Crystal & Space group & Functional & Result \\
\hline
Cu2Au4Zn3 & C2/m & r²SCAN & mean Cu Bader volume 11.9 Å^3; mean Au Bader volume 19.0 Å^3; mean Zn Bader volume 11.6 Å^3 \\
Y5GeTe5 & C2/m & r²SCAN+rVV10 & mean Y Bader volume 16.6 Å^3; mean Ge Bader volume 37.4 Å^3; mean Te Bader volume 43.4 Å^3 \\
Y4P2Te & R-3m & r²SCAN+rVV10 & mean Y Bader volume 21.2 Å^3; mean P Bader volume 31.8 Å^3; mean Te Bader volume 38.0 Å^3 \\
PdSe2S2 & P-1 & r²SCAN & mean Pd Bader volume 16.2 Å^3; mean Se Bader volume 23.6 Å^3; mean S Bader volume 21.1 Å^3 \\
Zn2Ir & Pnma & r²SCAN & mean Ir Bader volume 19.1 Å^3; mean Zn Bader volume 11.0 Å^3 \\
Al6Zn3Ca2 & P-62m & r²SCAN & mean Ca Bader volume 14.6 Å^3; mean Zn Bader volume 28.3 Å^3; mean Al Bader volume 17.0 Å^3 \\
C6H12FeN8O8 & P-1 & r²SCAN+rVV10 & mean Fe Bader volume 7.7 Å^3; mean C Bader volume 8.9 Å^3; mean O Bader volume 16.4 Å^3; mean N Bader volume 12.3 Å^3; mean H Bader volume 2.9 Å^3 \\
Ag2ZrTeO6 & Fm-3m & r²SCAN & mean Ag Bader volume 17.6 Å^3; mean Zr Bader volume 9.7 Å^3; mean Te Bader volume 7.9 Å^3; mean O Bader volume 12.2 Å^3 \\
Hf8C4N & R-3m & r²SCAN & mean Hf Bader volume 15.7 Å^3; mean C Bader volume 14.1 Å^3; mean N Bader volume 12.8 Å^3 \\
Ta2CeCsO7 & P4/mmm & r²SCAN+U & mean Cs Bader volume 34.4 Å^3; mean Ce Bader volume 16.8 Å^3; mean Ta Bader volume 9.4 Å^3; mean O Bader volume 14.6 Å^3 \\
Fe2CoB2 & P4/mbm & r²SCAN & mean Fe Bader volume 8.9 Å^3; mean Co Bader volume 9.9 Å^3; mean B Bader volume 7.8 Å^3 \\
Al2Pd2Ca3 & Pbcm & r²SCAN & mean Ca Bader volume 15.4 Å^3; mean Pd Bader volume 34.5 Å^3; mean Al Bader volume 24.1 Å^3 \\
Cu8Ge2As & Immm & r²SCAN & mean Cu Bader volume 12.1 Å^3; mean Ge Bader volume 15.4 Å^3; mean As Bader volume 17.3 Å^3 \\
RuNb2Zr & Immm & r²SCAN & mean Zr Bader volume 14.1 Å^3; mean Nb Bader volume 17.4 Å^3; mean Ru Bader volume 22.1 Å^3 \\
apatite-type Os3Ba5O15Cl & - & r²SCAN & mean Ba Bader volume 23.8 Å^3; mean Os Bader volume 11.5 Å^3; mean Cl Bader volume 34.1 Å^3; mean O Bader volume 14.7 Å^3 \\
In2Mg3Sc3 & Pmmm & r²SCAN & mean Sc Bader volume 15.6 Å^3; mean Mg Bader volume 14.5 Å^3; mean In Bader volume 43.9 Å^3 \\
Ga2Cu3Ca & P6/mmm & r²SCAN & mean Ca Bader volume 13.6 Å^3; mean Cu Bader volume 16.4 Å^3; mean Ga Bader volume 16.4 Å^3 \\
Rb2BiCu3F12 & C2/m & r²SCAN+U & mean Rb Bader volume 25.4 Å^3; mean Bi Bader volume 16.2 Å^3; mean Cu Bader volume 8.8 Å^3; mean F Bader volume 14.2 Å^3 \\
ZrCdK2O4 & P2/m & r²SCAN & mean K Bader volume 17.7 Å^3; mean Cd Bader volume 15.1 Å^3; mean Zr Bader volume 10.4 Å^3; mean O Bader volume 14.6 Å^3 \\
CsAsH2 & Pmmn & r²SCAN+rVV10 & mean Cs Bader volume 42.1 Å^3; mean As Bader volume 41.6 Å^3; mean H Bader volume 11.2 Å^3 \\
AgPt8Fe2 & C2/m & r²SCAN & mean Fe Bader volume 9.5 Å^3; mean Pt Bader volume 16.6 Å^3; mean Ag Bader volume 13.9 Å^3 \\
Sn2GaLa8 & C2/m & r²SCAN & mean La Bader volume 30.3 Å^3; mean Ga Bader volume 34.5 Å^3; mean Sn Bader volume 41.1 Å^3 \\
Li4Au5 & I4/mmm & r²SCAN & mean Li Bader volume 3.5 Å^3; mean Au Bader volume 25.5 Å^3 \\
PtIrRh2 & Pmmm & r²SCAN & mean Rh Bader volume 13.2 Å^3; mean Ir Bader volume 14.9 Å^3; mean Pt Bader volume 15.5 Å^3 \\